First-principles data

We ran r2SCAN on boron interstitial solute in the (103)[010] symmetric tilt grain boundary of WSi$_2$ with the C11b structure (lowest-energy interstitial site, one solute atom per 1.00 nm²) (remark: not checked against measurements) and found that its segregation energy, E$_{seg}$, with the solute at an interstitial site in bulk WSi$_2$ as reference (negative for attraction) is -1.84 eV.